Relaxed structures from a DFT study of the etch step (*N)3Si(NH2) + HF(g) + HF(g) → (*N)3SiF + HF(g) + NH3(g) (HF replacing NH2, with a second HF as the proton's relay) on amorphous Si3N4 with 4.3 NH2 and 4.3 NH per nm²

They can include metastable forms and reference structures, such as a clean host or a free molecule. Learned potentials proposed many of the starting structures, and made any amorphous part.

A slab (F2H30N46Si31), relaxed in r2SCAN+rVV10 with the first 39 atoms held:
109
Lattice="10.7284 0 0 0.5929 10.8538 0 0 0 25" pbc="T T F"
H 2.188 4.547 6
H 5.754 2.33 6.18
H 10.494 4.261 6.169
H 3.997 7.335 6.398
H 6.981 8.052 6.418
H 3.483 2.948 6.589
H 6.258 10.457 6.727
H 5.228 4.859 6.786
Si 1.007 4.577 6.898
H 1.956 8.568 7.009
H 10.335 1.802 7.179
N 3.734 6.919 7.282
Si 5.192 1.868 7.478
N 3.711 2.662 7.536
N 8.811 6.255 7.483
H 2.967 10.382 7.474
N 5.474 0.144 7.553
H 8.732 0.884 7.606
H 11.187 8.916 7.608
N 0.959 6.191 7.706
Si 7.428 7.49 7.714
N 8.138 0.096 7.828
Si 4.791 5.75 7.882
Si 2.231 7.385 7.867
N 10.335 8.554 8.019
N 1.193 3.546 8.275
Si 10.277 6.88 8.401
N 3.258 10.443 8.433
Si 10.619 2.415 8.501
N 6.178 6.616 8.522
Si 6.697 0.455 8.707
N 6.376 2.136 8.839
Si 2.889 3.427 8.774
Si 9.291 9.658 8.783
Si 8.696 4.95 8.914
N 7.897 8.588 8.904
N 9.094 3.269 8.985
N 3.942 4.813 9.137
N 2.371 7.853 9.543
Si 2.249 0.798 9.608
N 0.532 1.132 9.557
Si 3.479 9.254 9.632
Si 7.497 3.031 9.837
N 9.797 5.971 9.785
N 7.272 4.739 9.88
N 3.065 2.26 10
N 4.979 8.651 10.021
Si 6.646 8.915 10.039
Si 6.431 6.198 10.217
N 7.099 10.531 10.341
N 9.638 10.517 10.321
Si 3.915 5.095 10.822
N 3.382 10.56 10.824
Si 10.514 0.268 10.892
Si 1.963 7.056 11.099
N 7.023 7.595 11.104
N 5.013 6.275 11.229
N 2.285 5.339 11.257
Si 10.019 5.756 11.447
N 7.791 2.478 11.461
Si 8.414 10.338 11.524
Si 3.646 2.455 11.623
N 4.614 3.799 11.615
Si 4.752 7.925 11.63
N 0.967 9.691 11.622
N 10.519 4.124 11.804
N 11.108 7.059 11.769
N 3.058 7.973 12.132
N 4.755 1.276 12.198
Si 4.46 10.696 12.168
N 10.467 1.366 12.256
Si 9.42 2.799 12.28
Si 1.437 4.27 12.391
Si 10.62 8.581 12.439
N 8.944 8.858 12.368
Si 6.466 1.786 12.549
H 5.077 4.004 12.499
N 8.686 6.002 12.484
N 2.21 2.701 12.59
Si 7.896 7.501 12.582
N 5.291 9.277 12.586
Si 2.154 9.31 12.805
N 7.382 0.396 12.903
Si 1.211 1.446 13.217
H 8.642 5.358 13.267
N 2.989 10.812 13.306
H 5.628 9.254 13.547
H 7.735 10.695 13.722
N 6.171 2.891 13.823
N 9.05 3.217 13.919
N 0.885 8.816 13.872
N 1.398 4.923 13.98
H 1.304 5.924 14.079
N 7.081 7.501 14.068
H 6.956 3.4 14.206
H 3.359 10.852 14.3
H 9.88 3.578 14.384
H 8.694 2.453 14.482
H 5.518 2.582 14.531
H 6.804 6.641 14.512
H 2.051 4.554 14.655
H 0.959 8.192 14.661
H 6.925 8.312 14.655
N 0.817 1.689 14.853
F 6.275 10.128 15.084
H 10.771 1.146 15.212
H 5.326 10.674 15.341
F 3.726 0.371 15.502
H 1.592 1.642 15.504

A slab (H28N46Si31), relaxed in r2SCAN+rVV10 with the first 39 atoms held:
105
Lattice="10.7284 0 0 0.5929 10.8538 0 0 0 25" pbc="T T F"
H 2.188 4.547 6
H 5.754 2.33 6.18
H 10.494 4.261 6.169
H 3.997 7.335 6.398
H 6.981 8.052 6.418
H 3.483 2.948 6.589
H 6.258 10.457 6.727
H 5.228 4.859 6.786
Si 1.007 4.577 6.898
H 1.956 8.568 7.009
H 10.335 1.802 7.179
N 3.734 6.919 7.282
Si 5.192 1.868 7.478
N 3.711 2.662 7.536
N 8.811 6.255 7.483
H 2.967 10.382 7.474
N 5.474 0.144 7.553
H 8.732 0.884 7.606
H 11.187 8.916 7.608
N 0.959 6.191 7.706
Si 7.428 7.49 7.714
N 8.138 0.096 7.828
Si 4.791 5.75 7.882
Si 2.231 7.385 7.867
N 10.335 8.554 8.019
N 1.193 3.546 8.275
Si 10.277 6.88 8.401
N 3.258 10.443 8.433
Si 10.619 2.415 8.501
N 6.178 6.616 8.522
Si 6.697 0.455 8.707
N 6.376 2.136 8.839
Si 2.889 3.427 8.774
Si 9.291 9.658 8.783
Si 8.696 4.95 8.914
N 7.897 8.588 8.904
N 9.094 3.269 8.985
N 3.942 4.813 9.137
N 2.371 7.853 9.543
Si 2.26 0.795 9.617
N 0.538 1.134 9.559
Si 3.486 9.26 9.628
Si 7.498 3.029 9.837
N 9.799 5.966 9.785
N 7.273 4.739 9.89
N 3.067 2.265 10.006
N 4.98 8.624 9.999
Si 6.639 8.916 10.039
Si 6.424 6.198 10.215
N 7.101 10.53 10.344
N 9.644 10.517 10.317
Si 3.917 5.096 10.823
N 3.429 10.558 10.806
Si 10.524 0.267 10.897
Si 1.963 7.066 11.1
N 7.039 7.587 11.095
N 5.013 6.282 11.248
N 2.291 5.343 11.269
Si 10.037 5.743 11.444
N 7.791 2.459 11.457
Si 8.423 10.338 11.511
Si 3.646 2.45 11.633
N 4.625 3.793 11.604
Si 4.701 7.942 11.613
N 0.965 9.681 11.612
N 10.529 4.111 11.801
N 11.11 7.052 11.761
N 3.035 7.988 12.146
N 4.741 1.272 12.245
N 10.481 1.357 12.266
Si 9.441 2.778 12.272
Si 4.382 10.704 12.259
Si 1.448 4.259 12.396
Si 10.636 8.575 12.424
N 8.957 8.862 12.378
Si 6.454 1.778 12.537
H 5.097 4.014 12.475
N 8.721 6.016 12.503
Si 7.92 7.504 12.539
N 2.22 2.7 12.61
N 5.269 9.276 12.581
Si 2.146 9.365 12.839
N 7.386 0.392 12.9
Si 1.264 1.387 13.239
H 8.604 5.33 13.24
N 2.952 10.826 13.313
H 5.751 9.11 13.458
H 7.84 10.667 13.717
N 6.209 2.891 13.817
N 9.043 3.229 13.906
N 0.86 8.811 13.876
N 1.411 4.963 13.973
H 1.486 5.968 14.03
N 7.034 7.621 14.034
H 6.981 3.434 14.177
H 6.422 6.843 14.25
H 9.881 3.57 14.371
H 8.683 2.464 14.465
H 5.457 2.74 14.469
H 0.952 8.145 14.629
H 1.967 4.514 14.684
H 7.622 7.794 14.839
N 0.758 1.737 14.85
H 10.663 1.218 15.13
H 1.48 1.559 15.537

A slab (F2H30N46Si31), relaxed in r2SCAN+rVV10 with the first 39 atoms held:
109
Lattice="10.7284 0 0 0.5929 10.8538 0 0 0 25" pbc="T T F"
H 2.188 4.547 6
H 5.754 2.33 6.18
H 10.494 4.261 6.169
H 3.997 7.335 6.398
H 6.981 8.052 6.418
H 3.483 2.948 6.589
H 6.258 10.457 6.727
H 5.228 4.859 6.786
Si 1.007 4.577 6.898
H 1.956 8.568 7.009
H 10.335 1.802 7.179
N 3.734 6.919 7.282
Si 5.192 1.868 7.478
N 3.711 2.662 7.536
N 8.811 6.255 7.483
H 2.967 10.382 7.474
N 5.474 0.144 7.553
H 8.732 0.884 7.606
H 11.187 8.916 7.608
N 0.959 6.191 7.706
Si 7.428 7.49 7.714
N 8.138 0.096 7.828
Si 4.791 5.75 7.882
Si 2.231 7.385 7.867
N 10.335 8.554 8.019
N 1.193 3.546 8.275
Si 10.277 6.88 8.401
N 3.258 10.443 8.433
Si 10.619 2.415 8.501
N 6.178 6.616 8.522
Si 6.697 0.455 8.707
N 6.376 2.136 8.839
Si 2.889 3.427 8.774
Si 9.291 9.658 8.783
Si 8.696 4.95 8.914
N 7.897 8.588 8.904
N 9.094 3.269 8.985
N 3.942 4.813 9.137
N 2.371 7.853 9.543
Si 2.264 0.793 9.618
N 0.542 1.142 9.565
Si 3.488 9.26 9.628
Si 7.496 3.029 9.848
N 9.796 5.971 9.786
N 7.276 4.744 9.893
N 3.094 2.252 9.983
N 4.979 8.623 9.998
Si 6.637 8.92 10.04
Si 6.424 6.201 10.217
N 7.102 10.532 10.347
N 9.644 10.522 10.313
Si 3.93 5.083 10.826
N 3.421 10.552 10.814
Si 10.52 0.276 10.896
Si 1.975 7.046 11.094
N 7.023 7.597 11.111
N 5.011 6.28 11.248
N 2.302 5.328 11.276
Si 10.023 5.737 11.441
N 7.791 2.471 11.471
Si 8.422 10.329 11.512
Si 3.671 2.441 11.607
N 4.652 3.784 11.596
Si 4.713 7.94 11.618
N 0.958 9.679 11.6
N 10.509 4.11 11.799
N 0.393 7.029 11.762
N 3.031 7.979 12.139
N 4.746 1.261 12.231
N 10.49 1.35 12.283
Si 9.435 2.763 12.284
Si 4.382 10.705 12.271
Si 1.436 4.23 12.364
Si 10.637 8.554 12.371
N 8.976 8.85 12.351
N 2.218 2.691 12.525
H 5.108 3.992 12.482
N 8.72 6.024 12.511
Si 6.453 1.763 12.573
Si 7.919 7.515 12.553
N 5.239 9.27 12.601
Si 2.157 9.362 12.797
N 7.348 0.343 12.89
Si 1.303 1.401 13.225
H 8.528 5.314 13.206
N 2.926 10.816 13.313
H 5.826 9.143 13.418
H 7.627 0.003 13.799
N 6.192 2.843 13.86
N 9.068 3.197 13.926
N 0.855 8.79 13.869
N 1.348 4.781 14.007
N 7.07 7.679 14.046
H 1.036 5.732 14.152
H 6.964 3.35 14.265
H 9.813 3.758 14.327
H 6.473 6.93 14.369
H 5.397 2.71 14.474
H 1.019 8.027 14.514
H 8.854 2.43 14.554
H 2.173 4.597 14.568
H 10.806 9.853 14.666
H 7.607 8.047 14.819
N 1.101 1.808 14.908
H 0.61 2.679 15.072
F 10.253 10.517 15.173
H 2.563 2.273 15.319
H 0.653 1.075 15.451
F 3.434 2.716 15.491

A slab (H28N46Si31), relaxed in r2SCAN+rVV10 with the first 39 atoms held:
105
Lattice="10.7284 0 0 0.5929 10.8538 0 0 0 25" pbc="T T F"
H 2.188 4.547 6
H 5.754 2.33 6.18
H 10.494 4.261 6.169
H 3.997 7.335 6.398
H 6.981 8.052 6.418
H 3.483 2.948 6.589
H 6.258 10.457 6.727
H 5.228 4.859 6.786
Si 1.007 4.577 6.898
H 1.956 8.568 7.009
H 10.335 1.802 7.179
N 3.734 6.919 7.282
Si 5.192 1.868 7.478
N 3.711 2.662 7.536
N 8.811 6.255 7.483
H 2.967 10.382 7.474
N 5.474 0.144 7.553
H 8.732 0.884 7.606
H 11.187 8.916 7.608
N 0.959 6.191 7.706
Si 7.428 7.49 7.714
N 8.138 0.096 7.828
Si 4.791 5.75 7.882
Si 2.231 7.385 7.867
N 10.335 8.554 8.019
N 1.193 3.546 8.275
Si 10.277 6.88 8.401
N 3.258 10.443 8.433
Si 10.619 2.415 8.501
N 6.178 6.616 8.522
Si 6.697 0.455 8.707
N 6.376 2.136 8.839
Si 2.889 3.427 8.774
Si 9.291 9.658 8.783
Si 8.696 4.95 8.914
N 7.897 8.588 8.904
N 9.094 3.269 8.985
N 3.942 4.813 9.137
N 2.371 7.853 9.543
Si 2.262 0.795 9.617
N 0.541 1.137 9.56
Si 3.485 9.262 9.63
Si 7.499 3.027 9.839
N 9.796 5.969 9.783
N 7.276 4.74 9.896
N 3.08 2.261 9.998
N 4.979 8.626 9.999
Si 6.638 8.918 10.039
Si 6.423 6.199 10.215
N 7.103 10.531 10.344
N 9.649 10.525 10.317
Si 3.922 5.091 10.825
N 3.428 10.559 10.808
Si 10.533 0.27 10.905
Si 1.964 7.063 11.103
N 7.033 7.589 11.098
N 5.012 6.282 11.248
N 2.298 5.339 11.285
Si 10.027 5.746 11.439
N 7.795 2.452 11.458
Si 8.426 10.341 11.508
Si 3.656 2.449 11.623
N 4.643 3.788 11.595
Si 4.703 7.943 11.613
N 0.962 9.673 11.607
N 10.51 4.112 11.788
N 11.108 7.046 11.762
N 3.035 7.986 12.144
N 4.74 1.268 12.246
N 10.505 1.355 12.277
Si 9.448 2.757 12.272
Si 4.375 10.704 12.268
Si 1.428 4.239 12.368
Si 10.635 8.572 12.42
N 8.957 8.862 12.371
Si 6.455 1.772 12.543
H 5.111 4.005 12.471
N 8.728 6.028 12.516
Si 7.916 7.512 12.542
N 2.224 2.708 12.578
N 5.265 9.276 12.584
Si 2.142 9.359 12.834
N 7.389 0.387 12.9
H 8.526 5.306 13.196
Si 1.306 1.399 13.275
N 2.941 10.812 13.318
H 5.747 9.112 13.461
H 7.86 10.67 13.723
N 6.214 2.889 13.82
N 9.065 3.215 13.911
N 0.858 8.802 13.875
N 1.297 4.84 14
N 7.039 7.634 14.039
H 0.987 5.802 14.07
H 7.023 3.358 14.207
H 9.843 3.739 14.303
H 6.439 6.855 14.281
H 8.869 2.431 14.524
H 5.484 2.699 14.49
H 2.136 4.726 14.554
H 0.97 8.121 14.612
H 7.628 7.843 14.835
N 1.024 1.739 14.925
H 0.661 2.636 15.204
H 0.689 0.99 15.512

A slab (F2H30N46Si31), relaxed in r2SCAN+rVV10 with the first 39 atoms held:
109
Lattice="10.7284 0 0 0.5929 10.8538 0 0 0 25" pbc="T T F"
H 2.188 4.547 6
H 5.754 2.33 6.18
H 10.494 4.261 6.169
H 3.997 7.335 6.398
H 6.981 8.052 6.418
H 3.483 2.948 6.589
H 6.258 10.457 6.727
H 5.228 4.859 6.786
Si 1.007 4.577 6.898
H 1.956 8.568 7.009
H 10.335 1.802 7.179
N 3.734 6.919 7.282
Si 5.192 1.868 7.478
N 3.711 2.662 7.536
N 8.811 6.255 7.483
H 2.967 10.382 7.474
N 5.474 0.144 7.553
H 8.732 0.884 7.606
H 11.187 8.916 7.608
N 0.959 6.191 7.706
Si 7.428 7.49 7.714
N 8.138 0.096 7.828
Si 4.791 5.75 7.882
Si 2.231 7.385 7.867
N 10.335 8.554 8.019
N 1.193 3.546 8.275
Si 10.277 6.88 8.401
N 3.258 10.443 8.433
Si 10.619 2.415 8.501
N 6.178 6.616 8.522
Si 6.697 0.455 8.707
N 6.376 2.136 8.839
Si 2.889 3.427 8.774
Si 9.291 9.658 8.783
Si 8.696 4.95 8.914
N 7.897 8.588 8.904
N 9.094 3.269 8.985
N 3.942 4.813 9.137
N 2.371 7.853 9.543
N 0.55 1.137 9.549
Si 2.272 0.798 9.612
Si 3.479 9.261 9.632
Si 7.494 3.037 9.832
N 9.808 5.949 9.786
N 7.269 4.742 9.88
N 3.084 2.264 9.997
N 4.975 8.632 9.993
Si 6.631 8.926 10.032
Si 6.422 6.205 10.219
N 7.104 10.538 10.338
N 9.649 10.546 10.305
Si 3.914 5.096 10.823
N 3.434 10.567 10.807
Si 10.548 0.25 10.879
Si 1.957 7.067 11.115
N 7.009 7.61 11.098
N 5.006 6.282 11.243
N 2.295 5.337 11.302
N 7.803 2.485 11.471
Si 10.004 5.757 11.457
Si 8.43 10.349 11.499
Si 3.662 2.456 11.618
N 4.654 3.792 11.586
Si 4.713 7.946 11.613
N 0.974 9.665 11.591
N 11.095 7.051 11.762
N 10.488 4.125 11.894
N 3.04 7.993 12.142
N 4.742 1.275 12.25
N 10.527 1.349 12.244
Si 9.459 2.729 12.224
N 8.959 8.88 12.339
Si 4.383 10.702 12.265
Si 1.434 4.271 12.433
N 8.646 6.014 12.45
Si 10.632 8.58 12.425
Si 6.445 1.789 12.548
H 5.093 4.036 12.466
Si 7.909 7.536 12.536
N 2.242 2.724 12.585
N 5.268 9.28 12.589
Si 2.14 9.356 12.841
N 7.39 0.406 12.893
Si 1.319 1.4 13.226
H 8.614 5.51 13.334
N 2.944 10.824 13.313
H 5.758 9.095 13.462
H 7.809 10.658 13.688
N 6.221 2.861 13.862
N 0.85 8.831 13.869
N 9.11 2.808 14.009
N 1.341 4.851 14.047
N 7.089 7.698 14.054
H 6.8 3.63 14.174
H 8.427 2.092 14.257
H 0.642 5.542 14.304
H 5.39 2.758 14.423
H 8.785 3.722 14.432
H 6.642 6.844 14.373
H 10.013 2.512 14.482
H 2.213 5.077 14.508
H 0.884 8.161 14.624
N 0.819 1.817 14.837
H 7.764 7.933 14.777
F 8.167 4.988 15.019
H 1.313 2.608 15.233
H 9.128 5.913 15.237
F 9.854 6.61 15.269
H 0.792 1.046 15.49

A slab (H28N46Si31), relaxed in r2SCAN+rVV10 with the first 39 atoms held:
105
Lattice="10.7284 0 0 0.5929 10.8538 0 0 0 25" pbc="T T F"
H 2.188 4.547 6
H 5.754 2.33 6.18
H 10.494 4.261 6.169
H 3.997 7.335 6.398
H 6.981 8.052 6.418
H 3.483 2.948 6.589
H 6.258 10.457 6.727
H 5.228 4.859 6.786
Si 1.007 4.577 6.898
H 1.956 8.568 7.009
H 10.335 1.802 7.179
N 3.734 6.919 7.282
Si 5.192 1.868 7.478
N 3.711 2.662 7.536
N 8.811 6.255 7.483
H 2.967 10.382 7.474
N 5.474 0.144 7.553
H 8.732 0.884 7.606
H 11.187 8.916 7.608
N 0.959 6.191 7.706
Si 7.428 7.49 7.714
N 8.138 0.096 7.828
Si 4.791 5.75 7.882
Si 2.231 7.385 7.867
N 10.335 8.554 8.019
N 1.193 3.546 8.275
Si 10.277 6.88 8.401
N 3.258 10.443 8.433
Si 10.619 2.415 8.501
N 6.178 6.616 8.522
Si 6.697 0.455 8.707
N 6.376 2.136 8.839
Si 2.889 3.427 8.774
Si 9.291 9.658 8.783
Si 8.696 4.95 8.914
N 7.897 8.588 8.904
N 9.094 3.269 8.985
N 3.942 4.813 9.137
N 2.371 7.853 9.543
Si 2.262 0.796 9.616
N 0.541 1.135 9.556
Si 3.484 9.262 9.631
Si 7.498 3.028 9.839
N 9.796 5.968 9.783
N 7.276 4.741 9.897
N 3.08 2.261 9.997
N 4.979 8.627 9.998
Si 6.638 8.919 10.039
Si 6.423 6.199 10.215
N 7.104 10.532 10.344
N 9.649 10.518 10.316
Si 3.922 5.09 10.826
N 3.424 10.561 10.811
Si 10.532 0.267 10.9
Si 1.964 7.063 11.103
N 7.031 7.591 11.1
N 5.012 6.282 11.248
N 2.298 5.337 11.284
Si 10.029 5.747 11.439
N 7.794 2.456 11.457
Si 8.428 10.336 11.509
Si 3.653 2.448 11.625
N 4.639 3.788 11.6
Si 4.702 7.944 11.613
N 0.963 9.676 11.614
N 10.509 4.114 11.791
N 11.107 7.048 11.754
N 3.035 7.986 12.143
N 4.739 1.269 12.251
N 10.501 1.358 12.263
Si 9.445 2.757 12.272
Si 4.373 10.706 12.27
Si 1.427 4.236 12.366
Si 10.637 8.57 12.423
N 8.959 8.859 12.373
Si 6.457 1.771 12.544
H 5.113 4.003 12.474
N 8.736 6.032 12.523
Si 7.915 7.513 12.543
N 2.218 2.702 12.576
N 5.259 9.277 12.587
Si 2.141 9.356 12.841
N 7.389 0.384 12.897
H 8.511 5.304 13.188
Si 1.28 1.39 13.266
N 2.939 10.816 13.327
H 5.768 9.122 13.451
H 7.899 10.684 13.735
N 6.229 2.895 13.82
N 9.084 3.183 13.923
N 0.861 8.789 13.874
N 1.304 4.843 13.998
N 7.023 7.63 14.032
H 0.933 5.785 14.059
H 7.065 3.318 14.208
H 6.376 6.876 14.232
H 9.853 3.73 14.301
H 8.973 2.373 14.524
H 5.523 2.684 14.508
H 2.174 4.813 14.516
H 0.969 8.116 14.617
H 7.609 7.769 14.845
N 0.858 1.672 14.906
H 0.809 2.633 15.215
H 1.39 1.117 15.559

A slab (F2H30N46Si31), relaxed in r2SCAN+rVV10 with the first 39 atoms held:
109
Lattice="10.7284 0 0 0.5929 10.8538 0 0 0 25" pbc="T T F"
H 2.188 4.547 6
H 5.754 2.33 6.18
H 10.494 4.261 6.169
H 3.997 7.335 6.398
H 6.981 8.052 6.418
H 3.483 2.948 6.589
H 6.258 10.457 6.727
H 5.228 4.859 6.786
Si 1.007 4.577 6.898
H 1.956 8.568 7.009
H 10.335 1.802 7.179
N 3.734 6.919 7.282
Si 5.192 1.868 7.478
N 3.711 2.662 7.536
N 8.811 6.255 7.483
H 2.967 10.382 7.474
N 5.474 0.144 7.553
H 8.732 0.884 7.606
H 11.187 8.916 7.608
N 0.959 6.191 7.706
Si 7.428 7.49 7.714
N 8.138 0.096 7.828
Si 4.791 5.75 7.882
Si 2.231 7.385 7.867
N 10.335 8.554 8.019
N 1.193 3.546 8.275
Si 10.277 6.88 8.401
N 3.258 10.443 8.433
Si 10.619 2.415 8.501
N 6.178 6.616 8.522
Si 6.697 0.455 8.707
N 6.376 2.136 8.839
Si 2.889 3.427 8.774
Si 9.291 9.658 8.783
Si 8.696 4.95 8.914
N 7.897 8.588 8.904
N 9.094 3.269 8.985
N 3.942 4.813 9.137
N 2.371 7.853 9.543
Si 2.258 0.793 9.618
N 0.536 1.145 9.575
Si 3.485 9.264 9.631
Si 7.493 3.032 9.846
N 9.806 5.961 9.789
N 7.275 4.745 9.892
N 3.091 2.256 9.986
N 4.976 8.63 10.004
Si 6.636 8.915 10.041
Si 6.422 6.205 10.217
N 7.099 10.528 10.339
N 9.638 10.516 10.323
Si 3.932 5.097 10.819
N 3.411 10.556 10.811
Si 10.516 0.269 10.913
Si 1.955 7.086 11.097
N 7.041 7.587 11.096
N 2.295 5.354 11.249
N 5.004 6.296 11.235
N 7.776 2.478 11.474
Si 10.017 5.758 11.453
Si 8.411 10.323 11.516
Si 3.678 2.447 11.604
N 4.643 3.806 11.628
Si 4.688 7.948 11.624
N 0.948 9.675 11.619
N 10.511 4.119 11.838
N 11.108 7.047 11.782
N 3.019 7.996 12.146
N 4.737 1.259 12.221
Si 1.447 4.214 12.246
N 10.479 1.362 12.29
Si 9.4 2.761 12.308
Si 4.365 10.708 12.268
Si 10.621 8.576 12.443
N 8.943 8.849 12.392
N 2.221 2.709 12.523
N 8.725 6.023 12.53
Si 6.438 1.777 12.566
H 4.876 4.113 12.573
Si 7.891 7.497 12.563
N 5.246 9.279 12.593
Si 2.132 9.376 12.848
N 7.361 0.375 12.884
Si 1.277 1.427 13.233
H 8.578 5.298 13.229
N 2.923 10.846 13.315
H 5.737 9.116 13.466
H 7.933 10.724 13.756
N 6.214 2.757 13.94
N 8.994 3.237 13.917
N 1.587 5.019 13.904
H 1.092 5.909 13.925
N 0.85 8.821 13.886
N 6.957 7.578 14.017
H 6.653 3.655 14.055
H 2.638 5.193 14.086
H 6.251 6.863 14.169
F 4.119 5.16 14.293
H 5.324 2.716 14.424
H 8.293 2.681 14.394
H 9.833 3.24 14.492
H 1.241 4.399 14.639
H 0.94 8.223 14.693
N 0.898 2.025 14.811
H 7.483 7.704 14.87
H 3.898 4.087 14.983
H 1.759 2.194 15.331
H 0.29 1.437 15.368
F 3.642 3.207 15.452

A slab (F2H30N46Si31), relaxed in r2SCAN+rVV10 with the first 39 atoms held:
109
Lattice="10.7284 0 0 0.5929 10.8538 0 0 0 25" pbc="T T F"
H 2.188 4.547 6
H 5.754 2.33 6.18
H 10.494 4.261 6.169
H 3.997 7.335 6.398
H 6.981 8.052 6.418
H 3.483 2.948 6.589
H 6.258 10.457 6.727
H 5.228 4.859 6.786
Si 1.007 4.577 6.898
H 1.956 8.568 7.009
H 10.335 1.802 7.179
N 3.734 6.919 7.282
Si 5.192 1.868 7.478
N 3.711 2.662 7.536
N 8.811 6.255 7.483
H 2.967 10.382 7.474
N 5.474 0.144 7.553
H 8.732 0.884 7.606
H 11.187 8.916 7.608
N 0.959 6.191 7.706
Si 7.428 7.49 7.714
N 8.138 0.096 7.828
Si 4.791 5.75 7.882
Si 2.231 7.385 7.867
N 10.335 8.554 8.019
N 1.193 3.546 8.275
Si 10.277 6.88 8.401
N 3.258 10.443 8.433
Si 10.619 2.415 8.501
N 6.178 6.616 8.522
Si 6.697 0.455 8.707
N 6.376 2.136 8.839
Si 2.889 3.427 8.774
Si 9.291 9.658 8.783
Si 8.696 4.95 8.914
N 7.897 8.588 8.904
N 9.094 3.269 8.985
N 3.942 4.813 9.137
N 2.371 7.853 9.543
Si 2.266 0.796 9.614
N 0.544 1.139 9.555
Si 3.483 9.26 9.632
Si 7.491 3.038 9.838
N 9.807 5.952 9.792
N 7.269 4.744 9.879
N 3.083 2.26 9.995
N 4.976 8.639 10.015
Si 6.636 8.92 10.038
Si 6.423 6.205 10.22
N 7.1 10.536 10.339
N 9.642 10.537 10.305
Si 3.92 5.089 10.822
N 3.413 10.557 10.812
Si 10.527 0.265 10.88
Si 1.968 7.053 11.095
N 7.014 7.602 11.102
N 5.004 6.279 11.235
N 2.289 5.332 11.265
N 7.791 2.498 11.475
Si 10.009 5.739 11.466
Si 8.418 10.344 11.501
Si 3.66 2.446 11.619
N 4.641 3.789 11.603
Si 4.722 7.933 11.629
N 0.957 9.674 11.593
N 0.384 7.04 11.76
N 10.506 4.108 11.88
N 3.03 7.979 12.146
N 4.738 1.26 12.231
Si 9.44 2.741 12.235
N 10.495 1.342 12.259
N 8.954 8.873 12.332
Si 4.38 10.699 12.261
Si 1.469 4.262 12.409
Si 10.615 8.562 12.364
H 5.06 4.039 12.494
N 8.687 6.029 12.486
Si 6.439 1.782 12.572
N 2.224 2.693 12.571
Si 7.9 7.524 12.558
N 5.264 9.273 12.605
Si 2.149 9.36 12.801
N 7.375 0.388 12.878
Si 1.289 1.396 13.22
H 8.559 5.488 13.349
N 2.932 10.815 13.312
H 5.576 9.071 13.548
H 8.091 10.79 13.772
N 6.185 2.805 13.9
N 0.828 8.814 13.867
N 9.078 2.903 13.999
N 1.626 4.996 13.952
H 1.413 5.98 14.014
N 7.067 7.574 14.06
H 6.716 3.616 14.223
H 8.539 2.099 14.323
H 5.315 2.702 14.398
H 8.554 3.818 14.372
H 9.994 2.819 14.48
H 7.087 6.674 14.543
H 0.961 8.068 14.541
H 10.771 9.874 14.63
H 7.373 8.291 14.704
N 0.813 1.856 14.822
H 1.269 4.504 14.758
F 7.825 4.87 14.79
F 10.203 10.55 15.121
H 0.242 1.147 15.281
H 1.607 2.064 15.417
